Relaxed structures from a DFT study of the reaction CO* → C* + O* on Si-terminated NiSi2(111) precovered with 7.8 CO per nm²

They can include metastable forms and reference structures, such as a clean host or a free molecule. Learned potentials proposed many of the starting structures, and made any amorphous part.

A slab (C9Ni36O9Si72), relaxed in rev-vdW-DF2 with the first 54 atoms held:
126
Lattice="11.5344 0 0 -5.7672 9.9891 0 0 0 27.5" pbc="T T F"
Si 0 2.22 6
Si 3.845 2.22 6
Si 7.69 2.22 6
Si -1.922 5.55 6
Si 1.922 5.55 6
Si 5.767 5.55 6
Si -3.845 8.879 6
Si 0 8.879 6
Si 3.845 8.879 6
Ni 1.922 1.11 6.785
Ni 5.767 1.11 6.785
Ni 9.612 1.11 6.785
Ni 0 4.44 6.785
Ni 3.845 4.44 6.785
Ni 7.69 4.44 6.785
Ni -1.922 7.769 6.785
Ni 1.922 7.769 6.785
Ni 5.767 7.769 6.785
Si 0 0 7.57
Si 3.845 0 7.57
Si 7.69 0 7.57
Si -1.922 3.33 7.57
Si 1.922 3.33 7.57
Si 5.767 3.33 7.57
Si -3.845 6.659 7.57
Si 0 6.659 7.57
Si 3.845 6.659 7.57
Si 1.922 1.11 9.139
Si 5.767 1.11 9.139
Si 9.612 1.11 9.139
Si 0 4.44 9.139
Si 3.845 4.44 9.139
Si 7.69 4.44 9.139
Si -1.922 7.769 9.139
Si 1.922 7.769 9.139
Si 5.767 7.769 9.139
Ni 0 0 9.924
Ni 3.845 0 9.924
Ni 7.69 0 9.924
Ni -1.922 3.33 9.924
Ni 1.922 3.33 9.924
Ni 5.767 3.33 9.924
Ni -3.845 6.659 9.924
Ni 0 6.659 9.924
Ni 3.845 6.659 9.924
Si 0 2.22 10.709
Si 3.845 2.22 10.709
Si 7.69 2.22 10.709
Si -1.922 5.55 10.709
Si 1.922 5.55 10.709
Si 5.767 5.55 10.709
Si -3.845 8.879 10.709
Si 0 8.879 10.709
Si 3.845 8.879 10.709
Si 7.681 0.007 12.299
Si -1.868 3.335 12.277
Si 1.964 3.292 12.267
Si 5.808 3.329 12.28
Si 0.011 6.635 12.282
Si 3.853 6.644 12.274
Si -3.818 6.662 12.268
Si -1.902 9.956 12.284
Si 5.765 9.966 12.275
Ni 1.936 5.508 13.042
Ni 5.794 5.562 13.035
Ni -3.847 8.875 13.045
Ni 0.053 2.187 13.056
Ni 3.891 2.192 13.062
Ni 7.753 2.255 13.063
Ni -1.916 5.559 13.113
Ni 0.003 8.833 13.13
Ni 3.808 8.861 13.05
Si 5.824 1.107 13.812
Si 9.659 1.095 13.835
Si 0.017 4.398 13.822
Si 3.885 4.425 13.783
Si 5.756 7.777 13.83
Si 1.977 1.084 13.879
Si 7.692 4.468 13.902
Si 1.925 7.697 13.883
Si -1.96 7.774 13.944
Si 0.145 2.098 15.426
Si 3.888 2.188 15.44
Si 7.82 2.296 15.411
Si 1.985 5.428 15.395
Si 5.801 5.557 15.416
Si -3.91 8.878 15.425
Si 3.747 8.855 15.384
Si -1.846 5.504 15.451
Si 0.048 8.815 15.482
Ni 5.91 1.104 16.094
Ni 0.041 4.332 16.131
Ni 3.926 4.401 16.078
Ni 5.674 7.786 16.14
Ni 9.677 1.064 16.16
Ni 2.045 1.054 16.297
Ni 1.909 7.654 16.309
Ni 7.72 4.5 16.359
Ni -1.967 7.759 16.369
Si 3.982 0.021 16.859
Si 7.774 0.078 16.927
Si 5.788 3.289 16.861
Si 0.072 6.459 16.9
Si 3.874 6.579 16.899
Si 7.585 6.722 16.928
Si -1.743 3.196 16.954
Si 2.011 3.346 17.007
Si 5.397 9.761 17.269
C 1.27 0.573 18.037
C 8.541 4.045 18.122
C -1.197 7.192 18.125
C 1.845 8.602 18.135
C 4.471 0.336 18.621
C 5.448 3.375 18.664
C 3.884 6.298 18.715
C 7.143 6.924 18.721
C 4.576 9.28 18.948
O 1.615 0.64 19.176
O 8.318 4.244 19.27
O -1.453 7.285 19.277
O 1.589 8.294 19.25
O 4.764 0.385 19.734
O 5.298 3.448 19.808
O 6.913 7.107 19.835
O 3.851 6.127 19.857
O 4.611 9.267 20.102
